First-principles data

| compound | space group | theory | remark | net magnetization [Bohr magnetons per atom] |
|---|---|---|---|---|
| FeCs3F5 | P4/mmm, no. 123 | r²SCAN+U | - | 0.00 |
| Os2Ru2Ni3O12 | C2/m, no. 12 | DFT-PBE | - | 0.00 |
| MgGeF6 (magnesium hexafluorogermanate) | Fm-3m, no. 225 | DFT (r2SCAN) | - | 0.00 |
| Cs2CuHg2O4 | C2/c | r²SCAN+rVV10 | - | 0.00 |
| TiCr3Na3O8 | R-3m, no. 166 | r²SCAN+U | - | 0.00 |
| Ba5Mn2Sn2Te3 | I4/mmm | DFT (r2SCAN) | - | 0.00 |
| CrOF | P-3, no. 147 | r²SCAN+rVV10 | - | 0.00 |
| LaThI | P63mc | r²SCAN+rVV10 | - | 0.00 |
| GeSi2Se4S2 | Fdd2, no. 43 | DFT-PBE | - | 0.00 |
| PtUAs | P6_3/mmc, no. 194 | DFT (r2SCAN) | the magnetic order is undecided | 0.99 |
| Ni2YB2 | C2/c, no. 15 | r²SCAN+rVV10 | - | 0.00 |
| Rh7Fe3 | Cmmm, no. 65 | DFT (r2SCAN) | - | 0.37 |
| Cu2Hf3F15 | P2/m | DFT (r2SCAN) | - | 0.05 |
| Li3MnCN3 | P4/nmm, no. 129 | r²SCAN+rVV10 | - | 0.00 |
| Ir5FeMnZr | I4mm, no. 107 | DFT (r2SCAN) | - | 0.03 |
| K2PbCoO4 | C2 | DFT (r2SCAN) | - | 0.00 |
| Ruddlesden-Popper Mn2Sr3O7 | - | r²SCAN+U | - | 0.00 |
| RbCsSe | F-43m, no. 216 | r²SCAN+rVV10 | - | 0.00 |
| Sn3CoFe2 | Cmmm, no. 65 | DFT (r2SCAN) | - | 1.11 |
| UCrSrCsO6 | F-43m, no. 216 | hybrid DFT (HSE06) | - | 0.00 |
| CoSb2O6 (cobalt antimonate) | P4_2/mnm, no. 136 | DFT (r2SCAN) | - | 0.33 |
| Cu2Sr4S3 | P-3m1, no. 164 | DFT (r2SCAN) | - | 0.00 |
| MgB2C4 | Cmcm, no. 63 | DFT (r2SCAN) | - | 0.00 |
| Be4Au3Cu3Ir2 | P4/mmm, no. 123 | DFT (r2SCAN) | - | 0.00 |